Simulation summary

NbMo3Se7Te (space group P3m1); PBEsol+DMFT; largest paramagnetic-state d-shell local moment at long times: 0.235 Bohr magnetons; maximum equal-time d-shell moment: 1.770 Bohr magnetons; ratio of the quasiparticle effective mass to the band mass: 1.140
Mn₂SeTe (space group #59), +3% biaxial strain in the (001) plane, other dimensions held; PBEsol+DMFT (remark: not the ground state); largest paramagnetic-state d-shell local moment at long times: 4.477 Bohr magnetons; maximum equal-time d-shell moment: 4.519 Bohr magnetons